PBEsol run on zinc-blende Ge₀.₅Si₀.₅ in F4̄3m, No. 216, Zn_Ge defect, ordered model, q = -2 finished: d_Zn–Si (4 nearest Si) = 2.32 Å, harmonic zinc–silicon stretch constant for the 4 closest silicon atoms = 6.6 eV/Å²